Simulation summary

| Formula | Symmetry | Method | Result |
|---|---|---|---|
| tetragonal TiFeCo2 | P4/mmm, No. 123 | r2SCAN | principal EFG component Vzz at the Ti site -0.08 ×10²¹ V/m²; EFG asymmetry (Ti) 0.00; Ti quadrupolar coupling constant CQ (absolute value) 0.493 MHz; maximum titanium nuclear quadrupole resonance (NQR) frequency 0.106 MHz; principal EFG component Vzz at the Fe site 1.40 ×10²¹ V/m²; EFG asymmetry (Fe) 0.00 |
| orthorhombic PdPt5Sn2 | Pbam, No. 55 | r2SCAN | density of states at the Fermi level 0.28 per eV per atom |